{"formula": "Tl₃Ca₂CeSe₆", "sg": "C2/m, No. 12", "xc": "r²SCAN+rVV10", "unscreened plasma frequency [eV]": 1.70, "root-mean-square Fermi velocity [×10⁵ m/s]": 2.35, "ρλ [×10⁻¹⁶ Ω m²]": 44.2, "lowest Drude plasma frequency [eV]": 1.52, "maximum Drude plasma frequency [eV]": 1.97, "ρ0λ along the best axis [×10⁻¹⁶ Ω m²]": 33.5}